Computed values

With r2SCAN, we obtain for an O vacancy with added 2 F near the interface of amorphous SiO2 on amorphous InGaZnO4 (model 2) (1.8 Å into the amorphous SiO2 from interface 2) (remark: one site in one model; not checked against measurements) a reaction energy for defect passivation using F$_{2}$ molecules as source or sink of atoms, Fermi level at the middle of the amorphous InGaZnO$_{4}$ band gap (exothermic negative) of -6.08 eV and a reaction energy of defect + 2 HF → passivated defect + H$_{2}$ (negative if exothermic), Fermi level at mid-gap of amorphous InGaZnO$_{4}$ of -0.45 eV.
With HISS, we obtain for a regular Si-Si bond with added F near the interface of nitrided SiO2 on Si(001) (1.2 Å into the Si from interface 1) (remark: one site in one model; not checked against measurements) an E(products) − E(reactants) for passivation by atom exchange with molecular F$_{2}$, with ε$_{F}$ at silicon midgap of -3.65 eV and a defect passivation energy with HF as the reactant and 1/2 H$_{2}$ as the byproduct (Fermi energy at the center of the silicon bandgap, negative if exothermic) of -0.61 eV.
Calculations on oxygen vacancy with 2 incorporated fluorine atoms near the interface of amorphous Al$_{2}$O$_{3}$ on amorphous InGaZn$_{4}$O$_{7}$ (0.4 Å into the amorphous Al2O3 from interface 2) with HISS (remark: one site in one model; a nearby site is lower; a lower state of another sort isn't counted; includes a wider rearrangement of the stack; an unsure charge correction; a lower structure may be missing; not checked against measurements) yield a reaction energy for defect passivation using F$_{2}$ molecules as source or sink of atoms, Fermi level at the middle of the amorphous InGaZn$_{4}$O$_{7}$ band gap (exothermic negative) of -5.58 eV and a reaction energy of defect + 2 HF → passivated defect + H$_{2}$ (negative if exothermic), Fermi level at mid-gap of amorphous InGaZn$_{4}$O$_{7}$ of 0.50 eV.
With HSE06, we obtain for oxygen vacancy with 2 incorporated fluorine atoms near the interface of amorphous HfO$_{2}$ on amorphous InGa$_{3}$Zn$_{2}$O$_{8}$ (2.5 Å into the amorphous InGa3Zn2O8 from interface 1) (remark: one site in one model; includes a wider rearrangement of the stack; a lower structure may be missing; not checked against measurements) a reaction energy for defect passivation using F$_{2}$ molecules as source or sink of atoms, Fermi level at the middle of the amorphous InGa$_{3}$Zn$_{2}$O$_{8}$ band gap (exothermic negative) of -4.29 eV and a reaction energy of defect + 2 HF → passivated defect + H$_{2}$ (negative if exothermic), Fermi level at mid-gap of amorphous InGa$_{3}$Zn$_{2}$O$_{8}$ of 1.52 eV.